Computed values

Zr-doped monoclinic HfO2 (space group P21/c), 25% of cation sites, with the dopants filling adjacent cation planes one after another normal to the b axis of the polar phase (unstrained Hf24Zr8O64 supercell) was studied in r2SCAN+rVV10, where its density equals 9.098 g cm⁻³ and its effective polar phonon frequency equals 347 cm^-1.